Calculated properties

1. wurtzite GaN in P63mc, W on Ga's site, charge +1, spin 1, about C3v symmetry, nucleus: Ga with 4 N at 1.93 to 1.99 Å, 3.16 Å from the atom with the most spin, mean of 3 alike: PBEsol on HSE06 geometries ⁶⁹Ga nuclear quadrupole coupling eQV_zz/h 16.2 MHz, Voronoi spin population of the atom 0.017 electrons